Computed values

| Formula | Symmetry | Theory | Result |
|---|---|---|---|
| rhombohedral CmSb5O12 | R-3m, rhombohedral | r²SCAN | conduction-band effective mass parallel to the ab plane 1.5 mₑ; electron effective mass along the c axis 1.7 mₑ |
| monoclinic Ba3AlN3 | P21/c, monoclinic | r²SCAN | hole effective mass along the b axis 1.5 mₑ; effective mass of holes at 8° to the a-axis 1.6 mₑ; valence-band hole effective mass at an angle of 8° to the reciprocal axis c* 3.3 mₑ |
| trigonal K2CoAgH6 | P-3m1, trigonal | r²SCAN | H quadrupolar coupling constant C_Q (absolute value) 0.065 MHz; H NQR frequency ν_NQR (highest line) 0.051 MHz |
| monoclinic GdCrI6 | C2, monoclinic | HSE | computed band gap 1.87 eV |
| tetragonal MgZrPd2Ag2In2 | P-4m2, tetragonal | r²SCAN | Zr quadrupolar coupling constant C_Q (absolute value) 9.24 MHz; Zr NQR frequency ν_NQR (highest line) 2.77 MHz; electric field gradient V_zz at Pd 2.28 ×10²¹ V/m²; η of the EFG at Pd 0.71; Pd quadrupolar coupling constant C_Q (absolute value) 36.5 MHz; Pd NQR frequency ν_NQR (highest line) 10.1 MHz |
| tetragonal LaMg8Al4 | I4/mmm, tetragonal | r²SCAN | electric field gradient V_zz at La -2.18 ×10²¹ V/m²; η of the EFG at La 0.00; La quadrupolar coupling constant C_Q (absolute value) 10.9 MHz; La NQR frequency ν_NQR (highest line) 2.33 MHz; electric field gradient V_zz at Al -0.72 ×10²¹ V/m²; η of the EFG at Al 0.43 |
| WPd6Pt2 | C2/m | r²SCAN | plasma energy ħω_p 3.80 eV; v_F,rms 3.48 ×10⁵ m/s; ρ_0 × λ 13.2 ×10⁻¹⁶ Ω m²; ħω_p,min 3.28 eV; plasma frequency along the direction where it is highest 4.11 eV; best-axis ρλ 11.5 ×10⁻¹⁶ Ω m² |
| orthorhombic CaAuGe2 | Cmcm, orthorhombic | r²SCAN | position of the reflectivity dip 520 nm; R_min at the reflectivity dip 39 % |
| rhombohedral Ca2EuIrO6 | R-3, rhombohedral | r²SCAN | occupation n_5d per Eu atom 1.2; Eu 5d-band center vs. E_F (occupied states) -3.93 eV; occupation n_4f per Eu atom 6.4; Eu 4f-band center vs. E_F (occupied states) -0.82 eV; occupation n_5d per Ir atom 6.3; Ir 5d-band center vs. E_F (occupied states) -4.78 eV |
| monoclinic MgTi11O20 | Cm, monoclinic | r²SCAN+U | valence-band separation E_v1 − E_v2 within the VBM spin channel 0.00 eV |
| orthorhombic Ba2Eu2ZnPtO8 | Pnma, orthorhombic | r²SCAN | electron effective mass 27.00 mₑ |
| rhombohedral LiSnS2 | R-3m, rhombohedral | r²SCAN | plasma energy ħω_p 3.54 eV; v_F,rms 5.14 ×10⁵ m/s; ρ_0 × λ 20.4 ×10⁻¹⁶ Ω m²; ħω_p,min 3.22 eV; plasma frequency along the direction where it is highest 3.68 eV; best-axis ρλ 19.1 ×10⁻¹⁶ Ω m² |
| tetragonal Ba2Pd4ZnIn3 | P-4m2, tetragonal | r²SCAN | intensity reflection coefficient at 450 nm 44 %; intensity reflection coefficient at 550 nm 62 %; intensity reflection coefficient at 633 nm 69 %; intensity reflection coefficient at 650 nm 68 % |
| monoclinic LaBeTiN3 | P21/m, monoclinic | r²SCAN | Be quadrupolar coupling constant C_Q (absolute value) 0.215 MHz; Be NQR frequency ν_NQR (highest line) 0.117 MHz; electric field gradient V_zz at Ti -2.98 ×10²¹ V/m²; η of the EFG at Ti 0.51; Ti quadrupolar coupling constant C_Q (absolute value) 17.8 MHz; Ti NQR frequency ν_NQR (highest line) 3.71 MHz |
| monoclinic Pd6B | C2/c, monoclinic | r²SCAN | G 41.9 GPa; E 116 GPa; lateral contraction ratio ν 0.39; D_calc 11 g cm⁻³; bulk modulus 173 GPa; universal elastic anisotropy (A_U) 0.43 |
| monoclinic KLiCuBr3 | C2/m, monoclinic | r²SCAN+rVV10 | computed E_g^dir 2.26 eV |